DFT results

crystal	space group	system	measured	theory	result
wurtzite ZnS	P63mc	started as wurtzite	ZnS (phase not stated): formation enthalpy = -205.6 kJ/mol, or -1.065 eV/atom (298 K)	PBEsol+D3(BJ)	E_f -0.88 eV per atom
CeTi2B2	I4/mmm	-	-	DFT-PBEsol	average DOS within approximately ±0.2 eV of the Fermi level 1.194 states/eV per atom
SnNiIn2	P3m1	-	-	DFT-PBEsol	average DOS within approximately ±0.2 eV of the Fermi level 0.508 states/eV per atom
C4H6N2Te2Ge	Pmmn	-	-	HSE06+D3(BJ)	theoretical smallest valence-to-conduction band gap at the same k-point 3.609 eV
Mg4CuGa	I422	biaxially strained by +1.6% in the (110) plane	-	r2SCAN-L	average DOS within approximately ±0.2 eV of the Fermi level 0.355 states/eV per atom
WCo4Pd4	Cm	-	-	DFT-PBEsol	mean atomic volume 12.9 Å3/atom
Hf3Co4Al	R-3m	-	-	LAK	average DOS within approximately ±0.2 eV of the Fermi level 0.222 states/eV per atom; spin polarization near EF 99.14 %; max. atomic spin moment ms 1.377 μB
ordered Zn0.75Cd0.25Se	Cm	-	-	DFT-PBEsol	E_f -0.63 eV per atom